First-principles data

## MoWS₃Se, freestanding sheet, uniaxial ΔL/L0 = -1% along the in-plane direction orthogonal to a shortest lattice vector
r2SCAN meta-GGA results
remark: without LO-TO splitting
ω_max(Γ): 445 cm-1